Simulation summary

crystal & case & method & remark & NQCC C_Q for ¹⁷O [MHz] & asymmetry parameter of the nuclear quadrupole interaction \\
\hline
amorphous InGaZnO4 of low density (5.53 g/cm³) & O atom (bonded to 1 Ga and 2 Zn; to 1 In, 1 Ga and 2 Zn without the defect; 2.74 Å from the defect) at an O vacancy (charge 0; the missing O was bonded to 1 Ga and 2 Zn; nearest metals Ga at 1.4 Å, Zn at 1.8 Å, Ga at 2.9 Å, Zn at 3.1 Å and Ga at 3.8 Å) & DFT (r2SCAN) & such values missed their lab check; a learned potential made the glass & 5.13 & 0.29 \\